Computed values

crystal & system & functional & remark & calculated mean energy of the lowest majority-spin W d level in the gap above the valence band edge [eV] & calculated bottom of the lowest majority-spin W d level in the gap (above the valence band edge) [eV] & calculated top of the lowest majority-spin W-d gap state relative to the VBM [eV] & occupation of the lowest majority-spin W d level in the band gap [%] & share on W of the lowest majority-spin W d level in the gap [%] \\
\hline
Pmc21 MgZnO₂ doped with 1.3×10^21 cm^-3 W on Zn sites (6.25% substitution) & ordered alloy, periodic array of neutral dopants, at the undoped r2SCAN lattice, site symmetry 1, no spin-orbit coupling & LAK on r2SCAN geometries & not checked against measurements; another form is close in energy, and other methods may prefer it & 1.77 & 1.62 & 1.93 & 100 & 60 \\